Computed values

Compound & Case & Method & Remark & Post-reaction bond distance R(Si-O) of the newly formed bond [Å] & Post-reaction bond distance R(H-O) of the newly formed bond [Å] \\
\hline
amorphous SiO2 with 4.1 OH per nm² & reaction O-SiMe2Cl* + H2O → O-SiMe2(OH)* + HCl (co-reactant's ligand exchange; following O-H* + SiMe2Cl2 → O-SiMe2Cl* + HCl; the grafted Si is bonded to one O of the surface), 1.45 nm² cell & r²SCAN+rVV10 & one patch of a glass that a learned potential made & 1.66 & 0.98 \\